amorphous 1:3:2 indium-gallium-zinc oxide, In atom (neighbours O at 2.10, 2.14, 2.14, 2.23, 2.24 and 2.45 Å; nearest metal Ga at 3.09 Å; 2.8 Å from the defect) at interstitial H (charge 0; as H on metal; nearest metals Zn at 1.7 Å, Zn at 1.9 Å, Zn at 2.7 Å, In at 2.8 Å and Zn at 2.8 Å) by LAK on r²SCAN geometries (remark: a learned potential made the glass; this form is never the stable one in HSE06) => s-projected atomic spin population (PAW sphere) -0.001 electrons, p-electron spin moment of the atom within its PAW sphere -0.002 electrons, local d spin magnetization in the PAW sphere 0.000 electrons
regular Si atom (as a self-trapping site) near the interface of monoclinic HfO2(001) on amorphous SiO2, layer: amorphous SiO2, distance from interface 1: 0.6 Å, bonded atoms: 4 O by DFT (r2SCAN) (remark: one site in one model; includes a wider rearrangement of the stack; the carrier is trapped on other atoms nearby; the same calculation in HSE06 missed its lab check) => effective correlation energy U (negative for negative-U behavior), charge state -1 -0.91 eV
monoclinic HfO2 [P21/c], Ta migration by the interstitial mechanism, path: the lowest for long-range travel along one line, charge +2 by DFT (PBEsol) (remark: a rival form or path lies close; the supercell may bias an open shell's anisotropy; not checked against measurements) => strain derivative of the migration barrier for biaxial strain in the (001) plane (tensile positive) -154 meV/%, slope of the hopping barrier versus tensile strain for uniaxial loading along [100] 22 meV/%
Zn/Si co-doped rocksalt GaN with 4.17% Zn and 4.17% Si on the cation sites, zero external stress, random alloy modelled by one Ga44Zn2Si2N48 SQS by DFT (PBEsol) (remark: the same calculation in HSE06 missed its lab check) => calculated E_gap (counting any defect levels) 0.35 eV
the reaction AlCl3* → AlCl2* + Cl* on Mo(321) by r²SCAN+rVV10//rev-vdW-DF2 (remark: this method puts whole depositions too far uphill) => reaction energy for separately adsorbed reactants and products -0.76 eV
[001] symmetric tilt boundary Σ17(530) in Ir (fcc) by RPBE (remark: the same calculation in r2SCAN missed its lab check) => interfacial energy of the grain boundary 1.766 J/m2
the gas-phase dissociative ionization e⁻ + GeCl3(dmp) → GeCl3⁺ + dmp + 2 e⁻, dmp: 3-dimethylaminopropyl by PBE0-D3(BJ)//ωB97X-D3(BJ) (remark: not checked against measurements) => thermochemical threshold Eth(0 K) 11.80 eV
vacuum-separated Hf0.5Zr0.5O2 (010) slab containing 4 cation planes and constructed from the nonpolar orthorhombic structure (space group Pbcn), indices based on a 4.9 × 5.7 × 5.2 Å unit cell, layered Hf/Zr ordering, bare surfaces by r²SCAN on r²SCAN+rVV10 geometries (remark: not checked against measurements) => E_surf (mean of both faces) 1.39 J/m2, relative energy ΔE referenced to monoclinic P21/c bulk 665.5 meV per cation, total energy of the corresponding bulk phase relative to the bulk m-phase (P21/c) 107.4 meV per cation, absolute value of the vacuum-level discontinuity across the film 0.17 eV
amorphous TiO2 with 4.1×10¹⁴ OH/cm², reaction O-H* + Ru(tmm)(CO)3 → O-Ru(CO)3(tmm·H)* (Ru(tmm)(CO)3 = tricarbonyl(trimethylenemethane)ruthenium) at a full inhibitor layer of aniline (bound by aniline + OH* → C6H6N* + H2O; 2.7 per nm²), less one molecule per cell,, supercell area of 1.46 nm² by rev-vdW-DF2//r²SCAN+rVV10 (remark: not checked against measurements; one patch of a glass that a learned potential made) => ΔE_rxn (separated reactants → adsorbed products) -0.74 eV
Al(111) (clean surface), F atom (in F5Mo; bonded to Mo) of the adsorbed product of the step MoF6 → MoF5* + F*, coverage = 0.91/nm2 by r²SCAN+rVV10 (remark: the product may have lower forms) => bond distance R(F–Mo) 1.90 Å, height above the topmost non-hydrogen atom of the adsorbate-free surface 4.1 Å
dissociation of adsorbed CF3C(O)CHC(CF)O into adsorbed CC(O)CHC(CF3)O and F on Ru(0001) by RPBE//rev-vdW-DF2 (remark: not checked against measurements) => reaction energy for separately adsorbed reactants and products -0.73 eV
Ru in place of one Ti atom 1.1 Å below the Si/Ti-terminated Ti5Si3(0001) surface by r²SCAN+rVV10 on rescaled rev-vdW-DF2 geometries (remark: the same calculation in rev-vdW-DF2 missed its lab check on pure metals; the slab may have a lower magnetic state) => Ru_Ti defect formation energy with chemical potentials from solid Ru and solid Ti -0.17 eV, segregation energy ΔE_seg referenced to a like site 3.8 Å beneath the surface (negative values favour this site) -0.01 eV
GaN (wurtzite), Sc content 25% of all cation sites, Sc in alternate (0001) layers only, Ga36Sc12N48 periodic cell, no epitaxial constraint, relaxed lattice, free of domain walls by DFT (LDA) (remark: not checked against measurements) => piezoelectric coefficient e33 1.22 C/m2, piezoelectric coefficient e31 -0.46 C/m2, piezoelectric coefficient e15 -0.33 C/m2, substrate-clamped piezoelectric coefficient (e31,f) -0.96 C/m2
a-InGaZnO4 (cooling rate 3 K/ps), O atom (bonded to 3 In and 1 Ga; 2.75 Å from the defect) at an O vacancy (charge +2; the missing O was bonded to 3 Ga; nearest metals Ga at 1.7 Å, Ga at 2.1 Å, Ga at 2.7 Å, Ga at 2.7 Å and In at 3.3 Å) by HSE06 on r²SCAN geometries (remark: such values missed their lab check; a learned potential made the glass; includes a lasting rearrangement of the glass) => ¹⁷O quadrupolar coupling constant C_Q 3.00 MHz
aluminum nitride (AlN), nearest-neighbor N_i–N_i pair, charge 0, atom: N with 2 N at 1.26 to 1.39 Å and 2 Al at 1.81 to 2.28 Å, part of the defect by PBEsol ΔSCF on r²SCAN geometries (remark: such values missed their lab check) => binding-energy shift of the N 1s photoemission peak from its position in the defect-free material 3.61 eV
Si(111), with one H on each top Si atom, reaction Si-H* + MgCp2 → Si-Mg(C5H5)* + CpH (ligand exchange on a hydrogen-ended surface), 1.15 nm² cell by HSE06-D3(BJ)//r²SCAN+rVV10 (remark: not checked against measurements) => binding energy of the reactant to the surface (negative if bound) -0.49 eV, net energy change from isolated reactants to isolated products 0.41 eV, relative energy of the adsorbed product state before desorption (separated reactants = 0) -0.04 eV, E_des of the gas-phase product 0.45 eV